Cl_O in amorphous In-Ga-Zn-O (In:Ga:Zn = 1:2:1), mean over sites by r2SCAN + transition-state theory (remark: a learned potential made the glass; not checked against measurements; a lower hop is often missed; one hop doesn't show how mobile it is) → log10 Γ for the lowest-barrier hop of Cl to another site, Γ in s⁻¹, q = +1, 100 °C -15.8, log10 Γ for the lowest-barrier hop of Cl to another site, Γ in s⁻¹, q = +1, 250 °C -7.6, log10 Γ for the lowest-barrier hop of Cl to another site, Γ in s⁻¹, q = +1, 400 °C -3.1
bare WC(0001), ending in W, recoil ejection of W from the surface, kick along the outward normal to the W atom, which has 3 W-C bonds to the surface and is outermost, 0.88 nm² cell at 0 K, one trajectory after a recoil of 13.21 eV by r2SCAN molecular dynamics → potential energy change ΔV at 15.29 fs along the trajectory 2.51 eV, potential energy change ΔV at 30.88 fs along the trajectory 5.60 eV, potential energy change ΔV at 49.08 fs along the trajectory 6.54 eV, potential energy change ΔV at 72.47 fs along the trajectory 8.25 eV, potential energy change ΔV at 98.46 fs along the trajectory 9.86 eV, potential energy change ΔV at 129.66 fs along the trajectory 11.04 eV